Calculated properties

## AlHF2* dissociation to AlF2* + H* on the CoAl(110) surface exposing both Al and Co
harmonic transition-state theory on RPBE//rev-vdW-DF2 results
base-10 logarithm of the per-site reverse rate constant in s⁻¹ at 300 °C and unit coverages: 12.1
log10 of the reactive sticking coefficient at 300 °C: 0.0

## amorphous mixed oxide of indium, gallium and zinc in the atomic proportions 4:2:3, In atom (bonded to 5 O at 2.01 to 2.23 Å), defect-free, melt-quenched sample 4
HSE06 on r2SCAN geometries results
remark: such values missed their lab check, which had only other elements; a learned potential made the glass
quadrupole coupling constant C_Q of ¹¹⁵In: -243 MHz

## 70.5° [110] (0 0 1)/(-2 2 1) asymmetric tilt grain boundary in CsCl-type RuAl
RPBE results
remark: not checked against measurements
grain boundary energy (γgb): 1.14 J m⁻²

## gas-phase dissociative ionization e⁻ + SiMe(NEt2) → SiMe⁺ + NEt2 + 2 e⁻
CCSD(T)//ωB97X-D3(BJ) results
remark: not checked against measurements
thermochemical threshold Eth(0 K): 11.06 eV

## amorphous mixed oxide of indium, gallium and zinc in the atomic proportions 2:1:2, Zn atom (neighbours O at 1.91, 2.04 and 2.04 Å; H at 1.71 Å; nearest metal Zn at 2.78 Å; 1.71 Å from the defect) at an O vacancy holding two H (charge +2; as one H on metal and a hydroxyl; the missing O was bonded to 1 In, 1 Ga and 2 Zn; nearest metals Zn at 1.8 Å, Zn at 2.0 Å, Ga at 2.2 Å, In at 2.9 Å and Zn at 3.3 Å)
r2SCAN results
remark: such values missed their lab check; a learned potential made the glass
⁶⁷Zn NMR quadrupolar coupling parameter C_Q: 21.2 MHz
asymmetry parameter η of the electric field gradient tensor: 0.71

## ZnInGaO4 (indium gallium zinc oxide) [R3m], N_{O}, ordered structure, O site coordinated by 3 Ga and 1 Zn, neutral charge state, 1 unpaired electron, defect concentration 1×10²⁰ cm⁻³
PBEsol (partly with r2SCAN force constants) + T-matrix and Boltzmann transport results
remark: the same calculation in r2SCAN missed its lab check; leaves out scattering by the defect's spin or reorientation; the real, disordered material conducts heat much less well
average phonon-defect scattering rate at 0.5 THz due to force-constant changes only: 0.0025 ns⁻¹
average phonon-defect scattering rate at 1 THz due to force-constant changes only: 0.051 ns⁻¹
average phonon-defect scattering rate at 1.5 THz due to force-constant changes only: 0.35 ns⁻¹
average phonon-defect scattering rate at 2 THz due to force-constant changes only: 2.9 ns⁻¹
average phonon-defect scattering rate at 3 THz due to force-constant changes only: 12 ns⁻¹
average phonon-defect scattering rate at 4 THz due to force-constant changes only: 8.6 ns⁻¹

## the gas-phase dissociation NCl3 → NCl2 + Cl
PBE0-D3(BJ)//ωB97X-D3(BJ) results
remark: not checked against measurements
BDE at 0 K: 1.36 eV

## N solute at the Σ7(321)[-111] STGB of fcc Ir, areal solute density 1/0.83 nm⁻²
RPBE results
remark: only its sign in r2SCAN was checked against measurements
Rice-Wang strengthening energy per solute atom (positive = strengthening, negative = embrittling), solute in its most stable site on either fracture surface: -2.21 eV

## amorphous gallium zinc oxide with an atomic Ga:Zn ratio of 5:1, O atom (bonded to 3 Ga; 2.69 Å from the defect) at interstitial H (charge -1; as a hydroxyl; nearest metals Ga at 2.6 Å, Zn at 2.7 Å, Ga at 3.1 Å, Ga at 3.2 Å and Ga at 3.3 Å)
LAK on r2SCAN geometries results
remark: such values missed their lab check; a learned potential made the glass; metals trap two of the electrons, and in HSE06 such forms are almost never as stable as charge +1; includes a lasting rearrangement of the glass
¹⁷O NMR quadrupolar coupling parameter C_Q: 4.30 MHz

## α-cristobalite SiO2(101) with 4.9 OCH3 per nm², aniline adsorbed, 1.63 nm² cell
r2SCAN+rVV10 results
remark: not checked against measurements
molecular adsorption energy (negative if bound): -0.64 eV

## amorphous indium gallium oxide with an atomic In:Ga ratio of 1:5, O atom (bonded to 3 Ga; 2.81 Å from the defect) at interstitial H (charge -1; as H on metal; nearest metals Ga at 1.5 Å, Ga at 2.5 Å, In at 2.5 Å, Ga at 3.0 Å and Ga at 3.2 Å)
r2SCAN results
remark: not checked against measurements; a learned potential made the glass; usually not the lowest form at this charge; includes a lasting rearrangement of the glass; without the cell's charged background, about 0.2 eV higher per unit of positive charge; with the core hole its sign may differ
initial-state ΔBE(O 1s) vs. the O mean in the defect-free film: -0.03 eV
defect-induced initial-state shift in the O 1s binding energy of the same atom: 0.00 eV

## Pca2₁ HfO2 with 6.25% Al on cation sites, compensated by vacancies on 1.56% of O sites, biaxially strained (-2%) (001) film, single Hf30Al2O63 SQS, coherent polarization reversal by exchange of the polar and nonpolar spacer layers
r2SCAN+rVV10 results
mean anion travel with respect to the cation sublattice: 0.514 Å
path-averaged effective charge of an anion: -2.02 e

## beta-Si3N4 [P63/m], Fe on Si's site, charge -1, 5 unpaired electrons, no free-carrier scattering, averaged over directions
r2SCAN + T-matrix and Boltzmann transport results
remark: this method missed its lab check on dopants that give free carriers; the defect's scattering is probably a little low; leaves out scattering by the defect's spin or reorientation; this method makes the pure crystal's conductivity far too high
300 K lattice thermal conductivity at a defect density of 1E17 cm-3: 204 W m-1 K-1
lattice thermal conductivity at room temperature for a defect concentration of 1 × 10¹⁸ cm⁻³: 200 W m-1 K-1
lattice thermal conductivity κl (300 K, 1e19 defects/cm³): 171 W m-1 K-1
lattice thermal conductivity κL (300 K, 1e20 defects/cm³): 94.7 W m-1 K-1
lattice thermal conductivity at room temperature for a defect concentration of 1 × 10²¹ cm⁻³: 39.1 W m-1 K-1

## CH3N(CH3)CHCHN(CH3)CH3* + O* → CH3N(CH3)CHCN(CH3)CH3* + OH* on Co(0001)
rev-vdW-DF2 results
remark: this method missed its lab check
activation energy relative to the separately adsorbed reactants: 0.93 eV

## capture of a free electron by vapor-phase Mo(C4H6)(CO)4 with dissociation to Mo(C4H6)(CO)3⁻ + CO, ligand: butadiene
r2SCAN-D4//ωB97X-D3(BJ) results
remark: not checked against measurements
thermochemical threshold Eth(0 K): -0.36 eV

## (-111)-oriented monoclinic HfO2 after surface hydroxylation (2.3 × 10¹⁴ terminal and 2.3 × 10¹⁴ bridging OH groups/cm²), F atom (bonded to S; one of 5 alike) of intact adsorbed SF6, θ = 0.76 nm⁻²
r2SCAN on r2SCAN+rVV10 geometries results
Q_Bader of F (ground state): -0.67 e
max–min spread in initial-state F 1s chemical shifts among like atoms: 0.09 eV

## Si substituting for Ni at the Σ5 (310)[001] symmetric tilt grain boundary in fluorite NiSi2, one antisite atom per 0.92 nm²
RPBE results
remark: not checked against measurements; the fracture surfaces are metastable; the cut leaves faces that lie above the crystal's plain ones
embrittling potency per antisite atom in the Rice-Wang model, in the sign convention negative = embrittler and positive = cohesion enhancer, antisite atom not moved from its as-cleaved site: -0.57 eV

## 1 ML H(fcc)/Ru(0001), N atom (in NH3; bonded to 3 H, and to Ru of the surface) of reacted NH2 (turned into NH3 (with H from the slab, on Ru)), θ = 0.99 nm⁻²
PBEsol ΔSCF on r2SCAN+rVV10 geometries results
remark: not checked against measurements; other products may be lower
N 1s binding energy shift relative to N bonded to 3 H in gas-phase NH3, with the work function of the adsorbate-free surface added: -0.58 eV

## *Al(CH3)3F + *IrF5 → *Al(CH3)2F + *Ir(CH3)F5 on the mixed Al/Ir-terminated IrAl(110) surface
harmonic transition-state theory on RPBE//rev-vdW-DF2 results
remark: probably too high; only an estimate, as no saddle converged
log10 of the forward rate constant in s⁻¹ at 200 °C, per site at unit coverages: -6.6
log10 of the forward rate constant in s⁻¹ at 300 °C, per site at unit coverages: -2.9
log10 of the forward rate constant in s⁻¹ at 400 °C, per site at unit coverages: -0.4
base-10 logarithm of the per-site reverse rate constant in s⁻¹ at 300 °C and unit coverages: -2.9

## Pca2₁ Hf0.5Zr0.5O2 with Al on 12.5% and Ta on 12.5% of the cation sites, fully relaxed, single Hf12Zr12Al4Ta4O64 SQS
r2SCAN+rVV10 results
remark: not checked against measurements; uncertain, as one strain is very soft
VRH bulk modulus: 149 GPa
Hill average of the shear modulus, μH: 87 GPa

## TiSi2-type titanium digermanide, c > b > a
r2SCAN + Boltzmann transport with electron-phonon scattering results
remark: this method missed its lab check
ρa(295 K), phonon-limited: 12.7 μΩ-cm
electron-phonon resistivity at 295 K along [010]: 15.3 μΩ-cm
electron-phonon resistivity at 295 K along [001]: 13.4 μΩ-cm
295 K lattice-scattering resistivity ρph (harmonic mean over the three principal axes): 13.7 μΩ-cm
electron mean free path λ at 295 K, from the ρλ product and the phonon-limited resistivity: 10.4 nm

## an O vacancy with 2 N in place of 2 O beside it near the interface of amorphous HfO2 on amorphous In2O3, 0.0 Å into the amorphous HfO2 from interface 1
HSE06 results
remark: one site in one model; the defect moves or rebonds away from this site
net spin moment, q = +2: 0.00 μB

## Pca2₁ ZrO2 with Y on 6.25% and Ta on 6.25% of the cation sites, biaxially strained (0%) (001) film, single Zr28Y2Ta2O64 SQS, coherent polarization reversal by exchange of the polar and nonpolar spacer layers
r2SCAN results
remark: the same calculation in r2SCAN+rVV10 missed its lab check; real films switch at far lower fields
Ec,int from the path's maximum slope, forward direction: 8.7 MV/cm
backward intrinsic coercive field (maximum-slope estimate from the switching path): 8.8 MV/cm

## single gas-phase pair of neutral Cd and Bi atoms, ΔE = E_pair − ΣE_atom, lowest electronic state identified
scalar-relativistic MP2 results
remark: not checked against measurements; lacks spin-orbit coupling, which matters here
energy relative to the separated atoms at R = 1.2 Å: 146.2 eV
energy relative to the separated atoms at R = 1.3 Å: 94.99 eV
energy relative to the separated atoms at R = 1.4 Å: 61.72 eV
energy relative to the separated atoms at R = 1.5 Å: 40.30 eV
energy relative to the separated atoms at R = 1.6 Å: 26.40 eV
energy relative to the separated atoms at R = 1.8 Å: 11.36 eV

## gas-phase dissociation PMe2(OSiMe3)⁺ → PMe(OSiMe3)⁺ + CH3
ωB97M-V//ωB97X-D3(BJ) results
remark: not checked against measurements
ΔE_diss(0 K): 2.36 eV

## NiAs-type palladium monotelluride
PBEsol + Boltzmann transport with electron-phonon scattering results
remark: the same calculation in r2SCAN missed its lab check; may not be converged
ρa(295 K), phonon-limited: 28.2 μΩ-cm
electron-phonon resistivity at 295 K along [001]: 18.4 μΩ-cm
295 K lattice-scattering resistivity ρph (harmonic mean over the three principal axes): 23.9 μΩ-cm
electron mean free path λ at 295 K, from the ρλ product and the phonon-limited resistivity: 4.41 nm

## MoSi2 (molybdenum disilicide) [I4/mmm], Ir_{Si}
PBEsol results
remark: not checked against measurements
ΔEf relative to the most stable Ir site (Mo-rich limit set by E_f = 0 for a native defect): 0.00 eV
ΔEf relative to the most stable Ir site (Si-rich limit set by E_f = 0 for a native defect): 6.78 eV
ΔEf relative to the most stable Ir site (midpoint chemical potentials): 2.47 eV

## hydroxylated α-Al2O3 substrate, (0001) face, bridging OH site density 15.3 nm⁻², reaction O-H* + O-BCl2* → (O)2BCl* + HCl (later ligand exchange; following O-H* + BCl3 → O-BCl2* + HCl; the grafted B is bonded to one O of the surface), lateral cell area of 1.37 nm²
ωB97M-V//r2SCAN+rVV10 results
remark: not checked against measurements
reaction energy ΔEr to the isolated products: 0.19 eV
energy of reaction to the adsorbed products (desorption not included): -0.33 eV
E_des of the gaseous product: 0.52 eV

## clean Mo(110), tris(tert-butoxy)(hydroxy)silane adsorbed, lateral cell area 1.12 nm², under 10 Pa of gas
transition-state theory on optB88-vdW//r2SCAN+rVV10 results
remark: not checked against measurements; crowded by its periodic images; the adsorbed molecule has a nearly broken bond
base-10 logarithm of the equilibrium fractional coverage of the intact adsorbate at 250 °C, without reactions: -0.1

## Si dangling bond (backed by two Si and one O) near the interface of SiO2 on Si(001) under 1.5% biaxial compression, interface 2, 0.8 Å on the Si side, Fermi level at the Si valence-band top, referenced to H2 molecules
HISS results
remark: one site in one model; not checked against measurements
defect formation energy at charge +1, measured from the H-passivated configuration of the site: 0.50 eV
defect formation energy at charge 0, measured from the H-passivated configuration of the site: 1.10 eV
defect formation energy at charge -1, measured from the H-passivated configuration of the site: 2.68 eV

## gas-phase dissociative electron attachment e⁻ + Te(NMe2)(OH) → Te(OH)⁻ + NMe2
CCSD(T)//ωB97X-D3(BJ) results
remark: not checked against measurements
thermochemical threshold Eth(0 K): 0.23 eV

## single gas-phase pair of neutral Sb and Os atoms, ΔE = E_pair − ΣE_atom, lowest electronic state identified
scalar-relativistic r2SCAN results
remark: not checked against measurements; lacks spin-orbit coupling, which matters here
energy relative to the separated atoms at R = 1.1 Å: 195.7 eV
energy relative to the separated atoms at R = 1.2 Å: 126.7 eV
energy relative to the separated atoms at R = 1.3 Å: 82.43 eV
energy relative to the separated atoms at R = 1.4 Å: 52.86 eV
energy relative to the separated atoms at R = 1.5 Å: 33.71 eV
energy relative to the separated atoms at R = 1.6 Å: 20.56 eV